| Formula | Symmetry | System | Functional | Remark | Result |
|---|---|---|---|---|---|
| SrAu2Sn2 | P21/m | (100) surface, 9.5 Å film | r²SCAN | - | surface energy σ 0.7 J m-2 |
| tetragonal CaNiCuSi2 | I-4m2 | neutral vacant copper site, 25 atoms/cell | r2SCAN+rVV10 | - | D(E) averaged from about 0.4 eV below to about 0.4 eV above EF 0.470 states/eV per atom |
| BaPdAgZn | R3m | - | MACE-MPA-0 (machine-learned potential) | - | atomic volume 26 Å³ per atom |
| GaInAs2 | Pmc21 | (110) surface, 7.2 Å film | r²SCAN | - | ionization potential 5.2 eV |
| spinel GeCu2O4 | - | phosphorus dopant on an oxygen site, on 1 of 16 sublattice sites | r²SCAN | doubtful: the moment doesn't fit the electron count, so bands are partly filled on this k-mesh | calculated energy gap between occupied and unoccupied states 0.000 eV |
| hexagonal Hf5Ge3 | P63/mcm | tungsten dopant on a germanium site, on 1 of 12 sublattice sites | HSE | doubtful | substitution energy 3.0 eV |
| triclinic Cd4HgSeTe4 | P1 | - | Stillinger-Weber (force field) | - | atomic volume 33 Å³ per atom |
| cubic K3CrH6 | Fm-3m | - | HSE | - | atomic volume 15 Å³ per atom |